Calculated properties

Mg2SO (space group P4/mmm) by HSE06@PBE → calculated smallest direct gap 4.621 eV